{"formula": "WMoTe3Se", "sg": "P3m1", "xc": "r²SCAN+rVV10", "Fermi-level DOS including spin-orbit effects [per eV per atom]": 0.018}
{"formula": "Ta2Cr3Ge", "sg": "R-3m", "xc": "DFT-r2SCAN", "Fermi-level DOS including spin-orbit effects [per eV per atom]": 0.31}
{"formula": "Hg2Ho", "sg": "P6/mmm, No. 191", "xc": "DFT-r2SCAN", "remark": "4f levels left out", "Fermi-level DOS including spin-orbit effects [per eV per atom]": 0.51}
{"formula": "IrNi2Ta", "sg": "Amm2, No. 38", "xc": "DFT-r2SCAN", "Fermi-level DOS including spin-orbit effects [per eV per atom]": 0.28, "cohesive energy with SOC [eV per atom]": 6.24}
{"formula": "Os2B3", "sg": "P6_3/mmc, No. 194", "xc": "DFT-r2SCAN", "Fermi-level DOS including spin-orbit effects [per eV per atom]": 0.17, "cohesive energy with SOC [eV per atom]": 7.08}
{"formula": "AuScSi", "sg": "P-6m2, No. 187", "xc": "DFT-r2SCAN", "Fermi-level DOS including spin-orbit effects [per eV per atom]": 0.15}
{"formula": "Mg2Sb", "sg": "I4/mmm, No. 139", "xc": "DFT-r2SCAN", "Fermi-level DOS including spin-orbit effects [per eV per atom]": 0.20}
{"formula": "Zn4HfSc5", "sg": "P4/mmm, No. 123", "xc": "DFT-r2SCAN", "Fermi-level DOS including spin-orbit effects [per eV per atom]": 0.82, "cohesive energy with SOC [eV per atom]": 3.50}
{"formula": "PuNpU2S4", "sg": "P-1, No. 2", "xc": "DFT-r2SCAN", "Fermi-level DOS including spin-orbit effects [per eV per atom]": 0.42}
{"formula": "La6Ru2PtCl3", "sg": "C2/m", "xc": "r²SCAN+rVV10", "Fermi-level DOS including spin-orbit effects [per eV per atom]": 0.37, "cohesive energy with SOC [eV per atom]": 5.30}
{"formula": "BiPtLa3", "sg": "Cmcm, No. 63", "xc": "r²SCAN+rVV10", "Fermi-level DOS including spin-orbit effects [per eV per atom]": 0.90}
{"formula": "RhGa2Sn", "sg": "Cmcm", "xc": "DFT-r2SCAN", "Fermi-level DOS including spin-orbit effects [per eV per atom]": 0.29}